Computed values

A (112) slab of Pd4Se (P-42_1c) was studied in PET-MAD, on structures that it relaxed and DFT didn't (remark: on the PdSe side of (112), next to Pd), where its barrier to splitting gaseous CH4 by a learned potential, which relaxed the structures equals 0.49 eV, its barrier to splitting adsorbed CH4 by a learned potential, which relaxed the structures equals 0.82 eV, its transition-state energy for splitting CH4 by a learned potential, which relaxed the structures equals 0.49 eV and its energy of CH4's fragments side by side by a learned potential, which relaxed the structures equals 0.17 eV. Within HSE06 hybrid DFT, Ca5YWO5NF6 (P1) is found to have a calculated least direct gap of 4.68 eV and a calculated band gap with spin-orbit coupling of 4.61 eV. beta-MoO3 (P21/c) was studied in HSE06 hybrid DFT, where its formation energy equals -1.87 eV/atom. In the lab, MoO3 (orthorhombic MoO3 type, Pnma) shows a formation enthalpy of -1.955 eV/atom (298 K). Within HSE06 hybrid DFT, Na2SiAs2 (Ibam) is found to have a calculated band gap of 1.29 eV. HfPtGe (Pnma) was studied in r2SCAN meta-GGA, where its shear modulus equals 87 GPa and its Young's modulus equals 227 GPa. HfAl8C7 (R3m) was studied in r2SCAN meta-GGA, where its density equals 4.26 g/cm³, its energy above competing phases equals 107 meV/atom, its cohesive energy equals 5.75 eV/atom and its states at Fermi level equals 0.16 per eV per atom. Within r2SCAN meta-GGA, a (11-26) slab of AgSbO3 (R-3c) is found to have an ionization potential of 5.42 eV. RaMo6O12 (C2/m) was studied in HSE06 hybrid DFT (remark: the magnetic order is undecided), where its magnetic moment equals 0.00 μB/atom. Within r2SCAN meta-GGA, Fe4GaB4 (P-4m2) is found to have a density of 7.11 g/cm³, an energy above competing phases of 48 meV/atom, a cohesive energy of 5.33 eV/atom and a states at Fermi level of 0.35 per eV per atom. Within r2SCAN+U, Mn3Si2O(PO4)6 (P-31c) is found to have a calculated band gap of 2.06 eV. Within r2SCAN+rVV10, MgTi2O2(AsO4)2 (P2_1/c) is found to have a formation energy of -2.43 eV/atom. Within r2SCAN meta-GGA, NiCo3As4Te4 (R3) is found to have a magnetic moment of 0.08 μB/atom.